First-principles data

At the r2SCAN+U shifted to the HSE06 gap level, ZnFeO(AsO4) (space group P212121) shows a long-wavelength refractive index of 1.90, an electronic part of the relative permittivity (ε$_{el}$) of 3.60, a refractive index at a wavelength of 589 nm of 1.96, a birefringence in the long-wavelength limit of 0.096, a birefringence at 589 nm of 0.120 and an Abbe no. of 19.
At the r²SCAN level, MgAl$_{2}$Si$_{6}$O$_{16}$ (space group P1) shows a rate of change of the band gap with pressure of 62.3 meV/GPa, a calculated volumetric deformation potential of the energy gap of -2.05 eV, a calculated volume deformation potential of the minimum direct band gap of -2.09 eV and a bulk modulus of 33.0 GPa.
According to r²SCAN, ScNi3C (space group Pm-3m) has a real dielectric function ε$_{1}$(633 nm) of 5.8 and an imaginary permittivity ε″ at 633 nm of 13.
At the r²SCAN level, Ni2Zn3Si (space group Fd-3m) shows a bulk modulus B$_{0}$ of 153 GPa.
At the r2SCAN+rVV10 level, Ba4InO (space group Cmcm) shows a number of electrons in occupied 5p states per Ba atom of 5.9, a band center ε_5p − E$_{F}$ of occupied Ba states of -14.35 eV, a number of electrons in occupied 5s states per In atom of 1.6, a band center ε_5s − E$_{F}$ of occupied In states of -4.73 eV, a number of electrons in occupied 5p states per In atom of 3.5 and a band center ε_5p − E$_{F}$ of occupied In states of -0.70 eV.
At the r²SCAN level, Zr$_{5}$Ga$_{3}$S (space group P6$_{3}$/mcm) shows a ħω_p of 2.29 eV, a √⟨v_F²⟩ of 2.54 ×10⁵ m/s, a ρλ of 25.6 ×10⁻¹⁶ Ω m², a lowest Drude plasma frequency of 2.11 eV, a max. plasma freq. of 2.63 eV and a ρλ along the most favorable axis of 18.4 ×10⁻¹⁶ Ω m².
According to r²SCAN, Tl$_{4}$Pa$_{3}$NpO$_{12}$ (space group Im$\bar{3}$m) has a first-neighbor distance r(Np–O) of 2.16 Å, a first-neighbor distance r(Pa–O) of 2.18 Å and a first-neighbor distance r(Tl–O) of 3.08 Å.
According to r2SCAN+U, CoPd$_{2}$F$_{9}$ (space group C2) has a rate of change of the band gap with pressure of -31.9 meV/GPa, a calculated volumetric deformation potential of the energy gap of 1.02 eV, a calculated volume deformation potential of the minimum direct band gap of 1.02 eV, a volume scaling exponent of the magnetic moment of -0.05 and a bulk modulus of 32.0 GPa.
According to r²SCAN, SrNi$_{2}$S$_{4}$ (space group P2$_{1}$/m) has a density-of-states mass of conduction electrons of 1.2 m0, a N$_{c}$ at 300 K of 3.5e+19 cm⁻³, a CB1–CB2 separation of 0.85 eV, an effective hole mass of 4.2 m0, a density of states effective mass of holes of 4.9 m0 and a valence band effective density of states N$_{v}$ at 300 K of 2.7e+20 cm⁻³.
At the r²SCAN level, VIr$_{5}$Al$_{4}$ (space group P4/mmm) shows a density of electronic states at ε$_{F}$ of 0.21 per eV per atom.
According to r²SCAN, Sc$_{2}$AuAl (space group P4/mmm) has a real dielectric function ε$_{1}$(633 nm) of 1.3 and an imaginary permittivity ε″ at 633 nm of 15.
At the r²SCAN level, BaSrMnZn2As2O2 (space group #107) shows a bulk-to-shear modulus ratio of 1.63, a longitudinal wave speed c$_{L}$ of 4.65 km s⁻¹, a speed of sound (transverse waves) of 2.70 km s⁻¹, an average elastic wave velocity v$_{m}$ of 3.00 km s⁻¹, a T$_{D}$ of 337 K and a minimum phonon thermal conductivity of 0.80 W/m·K.